Calculated properties

| Compound | Case | Theory | Remark | Result |
|---|---|---|---|---|
| Cu in the Σ = 5 (310) symmetric tilt boundary of fcc Ir, tilt axis [001] | 1.07 solute atoms per nm² | r2SCAN meta-GGA | this method missed its lab check | solute segregation energy from its most stable site in bulk Ir to the most favourable segregation site (negative for exothermic segregation) -0.23 eV |
| Th diffusion along the coincidence interface of Ir(111) with N-terminated wurtzite AlN(000-1) | matched at 4:3 surface cells, rotated by 30°, AlN strained by 1% and 1% | RPBE | the same calculation in r2SCAN missed its lab check; an idealized interface | energy of the segregated solute minus that at its most stable site in bulk Ir -4.15 eV |
| C diffusing along the Ir(111)/TiN(111) CSL interface (Ti termination) | matched at 16:13 surface cells, rotated by 13.9°, TiN strained by 0.8% and 0.8% | DFT (PBEsol) | the same calculation in r2SCAN missed its lab check; an idealized interface; metastable, as the host can rebuild around the defect | energy of the segregated solute minus that at its most stable site in bulk Ir -2.19 eV |